Q: What does HSE give for Sc$_{2}$Al$_{3}$InN$_{6}$ (Cm) (remark: doubtful: it includes the strain energy of another functional's geometry)?
A: The mixing enthalpy with respect to C2/m Sc$_{5}$InN$_{6}$ and C2/m Al$_{5}$InN$_{6}$ is 98.71 meV atom⁻¹.

Q: What does SCAN give for ScAl$_{4}$InN$_{6}$ (C2/m) (remark: doubtful: it includes the strain energy of another functional's geometry)?
A: The mixing enthalpy with respect to C2/m Sc$_{5}$InN$_{6}$ and C2/m Al$_{5}$InN$_{6}$ is 35.77 meV atom⁻¹.